r2SCAN predicts that PbO₂ (C2/m, monoclinic) (at a temperature of 300 K) has an ω at 50% κph accumulation of 49 cm^-1 and an ω at 90% κph accumulation of 160 cm^-1.
r2SCAN predicts that NaSi₃BO₈ (P1̄, triclinic) has a mean on-site interatomic force constant (IFC) for Na of 45 N/m, a mean on-site interatomic force constant (IFC) for Si of 780 N/m, a mean on-site interatomic force constant (IFC) for B of 484 N/m and a mean on-site interatomic force constant (IFC) for O of 402 N/m.
r2SCAN gives RuSiP₃O₁₁ (R3̄c, rhombohedral) (at a temperature of 600 K) a third-order anharmonic force in classically sampled thermal configurations as a percent of the harmonic force of 18, a four-phonon scattering as a percentage of all scattering of heat-carrying phonons of 20 and a coherences' conductivity κC as a percentage of total lattice thermal conductivity of 31.
r²SCAN+rVV10 gives BiSbTe (Pnma, orthorhombic) (at a temperature of 600 K) a third-order anharmonic force in classically sampled thermal configurations as a percent of the harmonic force of 29, a four-phonon scattering as a percentage of all scattering of heat-carrying phonons of 23 and a coherences' conductivity κC as a percentage of total lattice thermal conductivity of 14.
r²SCAN+rVV10 predicts that SrCaMgAsP (Cmc2₁, orthorhombic) (at a temperature of 300 K) has a median free path of the heat carriers of 34 nm, a median heat-carrier speed of 2.7 km s⁻¹ and a median relaxation time τ of the heat carriers of 12 ps.
r2SCAN gives ZnS (P3m1, trigonal) (at a temperature of 600 K) a lattice thermal conductivity (kL) of 11 W/m·K, a κL (isotopically pure) of 11 W/m·K, a κL at 100 nm grain size of 5.6 W/m·K, a phonon thermal diffusivity Dph of 5.3 mm²/s, a volumetric heat capacity at constant volume of 2.06 MJ/(m³ K) and a heat-capacity-weighted anharmonic phonon linewidth as a percentage of frequency of 4.1.
r²SCAN+rVV10 and r²SCAN predicts that Zr2Se3S (Pmn21) (remark: signs depend on the cell's orientation) has a piezoelectric coefficient e15 of 0.08 C/m², a piezoelectric coefficient e24 of 0.07 C/m², a piezoelectric coefficient e31 of -0.01 C/m², a piezoelectric coefficient e32 of -0.01 C/m² and a piezoelectric coefficient e33 of -0.06 C/m².
r2SCAN predicts that Ba₂Cu₂GaF₁₂ (P1̄, triclinic) has an rms displacement of Ba along the a axis at 298 K of 0.111 Å, an rms displacement of Ba along the b axis at 298 K of 0.092 Å, a square root of the c-axis mean-square displacement (MSD) of Ba at 298 K of 0.100 Å, an rms displacement of Cu along the a axis at 298 K of 0.089 Å, an rms displacement of Cu along the b axis at 298 K of 0.082 Å and a square root of the c-axis mean-square displacement (MSD) of Cu at 298 K of 0.082 Å.
r²SCAN+rVV10 gives Y₄OsBr₄ (C2/c, monoclinic) a mean on-site interatomic force constant (IFC) for Y of 127 N/m, a mean on-site interatomic force constant (IFC) for Os of 211 N/m and a mean on-site interatomic force constant (IFC) for Br of 57 N/m.
r²SCAN+U gives MgCoGaO₄ (P4₁22, tetragonal) a vibrational free energy at 50 K of 81 meV per atom, a vibrational free energy at 100 K of 80 meV per atom, a vibrational free energy at 200 K of 75 meV per atom, a vibrational free energy at 298 K of 65 meV per atom, a vibrational free energy at 600 K of -2 meV per atom and a vibrational free energy at 1000 K of -143 meV per atom.
r²SCAN + spin-orbit coupling gives p-type conduction in Zn₂NBr (Pna2₁, orthorhombic) a thermopower S with 1e+18 carriers/cm³ at 600 K of 756 μV K⁻¹, a thermopower S with 1e+19 carriers/cm³ at 600 K of 557 μV K⁻¹, a thermopower S with 1e+20 carriers/cm³ at 600 K of 360 μV K⁻¹ and a thermopower S with 1e+21 carriers/cm³ at 600 K of 174 μV K⁻¹.
r²SCAN+U predicts that Nb₃VO₈ (Cm, monoclinic) (remark: has imaginary modes) has a most negative vibrational frequency of the lattice of -175 cm^-1.
r²SCAN+rVV10 predicts that Sr₆TeSe₃S₂ (C2/m, monoclinic) (at a temperature of 600 K) has a grain-interior phonon thermal conductivity parallel to a at 100 nm grain size of 1.6 W/m·K, a b-axis κph within one 100 nm crystallite of 2.0 W/m·K and a lattice thermal conductivity along the c axis within a single 100 nm grain of 1.8 W/m·K.
r²SCAN+U gives stibivanite-2M (VSb₂O₅) (at a temperature of 300 K) a phonon thermal conductivity along the a axis of 2.4 W/m·K, a phonon thermal conductivity along b of 0.96 W/m·K and a lattice thermal conductivity κl in the c direction of 5.1 W/m·K.
r²SCAN+rVV10 gives AlTe (P6₃/mmc, hexagonal) a phonon cutoff frequency of 438 cm^-1, a mean vibrational frequency of 185 cm^-1, a TD derived from the average phonon frequency of 355 K, a largest phonon DOS gap of 96 cm^-1, a zero-point energy (ZPE) of 34.4 meV per atom and a heat capacity per unit mass at constant volume and 298 K of 0.296 J/(g K).
r²SCAN+rVV10 predicts that Bi₄VTe₇ (P3̄m1, trigonal) (at a temperature of 300 K) has a median phonon group velocity (heat-carrying modes, minimum-κ direction) of 0.85 km s⁻¹ and a τ_median of heat carriers along the axis of smallest κ of 79 ps.
r2SCAN predicts that Ta₂Ir₂InSb (I4̄2d, tetragonal) has a Ta phonon band center of 143 cm^-1, an Ir phonon band center of 146 cm^-1, an In phonon band center of 158 cm^-1 and a Sb phonon band center of 171 cm^-1.
r2SCAN gives YSc2N3 (Immm) a dNN(Sc–N) of 2.24 Å and a dNN(Y–N) of 2.33 Å.
r²SCAN+rVV10 predicts that MgSb₂Te₄ (R3̄m, rhombohedral) (at a temperature of 300 K) has a grain-interior phonon thermal conductivity parallel to a at 100 nm grain size of 1.6 W/m·K, a b-axis κph within one 100 nm crystallite of 1.6 W/m·K and a lattice thermal conductivity along the c axis within a single 100 nm grain of 0.46 W/m·K.
r2SCAN gives TmAgSe2 (P212121) a maximum TSM electromechanical coupling k² of 0.3 %, a maximum clamped-film piezoelectric constant e31,f of 0.14 C/m² and a highest figure of merit for piezoelectric energy harvesting of 0.13 GPa.
r²SCAN + spin-orbit coupling gives p-type conduction in triclinic Mg₂V₂O₇ (remark: The holes are so heavy that they may hop rather than move in bands, which the calculation assumes) a thermopower S with 1e+18 carriers/cm³ at 300 K of 740 μV K⁻¹, a thermopower S with 1e+19 carriers/cm³ at 300 K of 542 μV K⁻¹, a thermopower S with 1e+20 carriers/cm³ at 300 K of 346 μV K⁻¹ and a thermopower S with 1e+21 carriers/cm³ at 300 K of 159 μV K⁻¹.
r2SCAN predicts that the O 1s level in eulytite (Bi₄Si₃O₁₂) (reference: IrO2, in space group 136) has a BE relative to the VBM of 528.70 eV, a ΔBE of -1.30 eV, a core-level shift excluding final-state screening of -3.19 eV and a final-state relaxation component of ΔBE of 1.89 eV.
r2SCAN gives ordered AgAlTe₀.₅Se₁.₅ (C2, monoclinic) an index of refraction (polarization at polar angle 76° from z, azimuth 0° from x) of 2.512, a refractive index for light polarized along the b axis of 2.565 and an index of refraction (polarization at polar angle 14° from z, azimuth 180° from x) of 2.586.
r2SCAN predicts that Pd₅TlAs (P4/mmm, tetragonal) has a one-dimensional rms displacement of Pd atoms at 0 K of 0.038 Å, a one-dimensional rms displacement of Tl atoms at 0 K of 0.032 Å and a one-dimensional rms displacement of As atoms at 0 K of 0.038 Å.